Computed values

| compound | symmetry | theory | remark | ΔHf [eV per atom] |
|---|---|---|---|---|
| CuSbI4 | P2/m | MACE-MPA-0+D3(BJ) (machine-learned potential) | - | -0.49 |
| ZrHf2SiO8 | Cmmm, orthorhombic | WC | doubtful: it includes the strain energy of another functional's geometry | -3.33 |
| SiSeCl2 | C2/m | PBE | doubtful: it includes the strain energy of another functional's geometry | -0.20 |
| LuCu2Tl | Fm-3m | vdW-DF-cx | - | -0.15 |
| AgSb2 | P21/c, monoclinic | rSCAN | doubtful: it includes the strain energy of another functional's geometry | 0.07 |
| Sn2Ga3Ni5 | Cmcm, orthorhombic | PBE | - | -0.32 |
| Ca6GaN5 | P63/mcm | PBE | - | -0.78 |
| SnTiBa2O6 | P4/mmm, tetragonal | PBEsol | - | -2.73 |